DFT results

YbVO4 (I41/amd)
functional: DFT-r2SCAN
remark: 4f moments left out
total magnetic moment per atom: 0.00 Bohr magnetons per atom

Ca₃InGa, (001)-oriented film, thickness ≈ 8 Å, indexed as {110} in the underlying tetragonal cell, Ba substituted for the outermost Ca
functional: DFT-PBEsol
avg. NN distance r_NN: 3.174 Å
z_max − z_min of the atomic positions: 6.427 Å
d_NN between a substituted site and the rest of the film: 3.232 Å